crystal, symmetry, functional, "calculated smallest direct band-gap energy E_g,dir [eV]"
RbI2Cl, No. 160, r²SCAN+rVV10, 2.18